Crystal, Space group, System, Functional, SOC-corrected G₀W₀ bandgap (HSE06 starting point) [eV], Conduction-band-edge exchange splitting ΔE_ex (G₀W₀/HSE06 + SOC) [eV], Separation between the CBM and the lowest empty d state in spin-orbit-corrected one-shot GW starting from HSE06 [eV]
Ba2MnTiO5, No. 46, start: HSE06, spin-polarised G0W0@HSE06 (with r²SCAN+U's spin-orbit coupling added), 2.79, 0.00, 0.19